r2SCAN+rVV10 gives CaCdSe2 (space group R-3m) an E_b (hydrogenic donor) of 8.62 meV, an effective donor Bohr radius a_D of 47.8 Å and a total (electronic + ionic) dielectric constant ε_0 for screening of a point charge of 17.4. r2SCAN+rVV10 gives ordered Mg0.75Zn0.25In2S4 (space group P2/m) an E_b (hydrogenic donor) of 13.8 meV, an effective donor Bohr radius a_D of 39.9 Å and a total (electronic + ionic) dielectric constant ε_0 for screening of a point charge of 13.1. r²SCAN predicts that NaSr3Be3(BO3)3F4 (space group R3m) has an E_b (hydrogenic donor) of 194.94 meV, an effective donor Bohr radius a_D of 5.1 Å and a total (electronic + ionic) dielectric constant ε_0 for screening of a point charge of 8.1. r²SCAN predicts that ordered LiZnGa0.5Al0.5As2 (space group I-42m) has an E_b (hydrogenic donor) of 6.6 meV, an effective donor Bohr radius a_D of 78.7 Å and a total (electronic + ionic) dielectric constant ε_0 for screening of a point charge of 13.9.